At the DFT (r2SCAN) level, Mg2Bi2O7 (C2/m) shows a mean distance from the Bi site to its 4 nearest neighbours of 2.006 Å.
At the DFT (r2SCAN) level, In3GaP3Bi (Cm) shows a mean distance from the Bi site to its 4 nearest neighbours of 2.811 Å.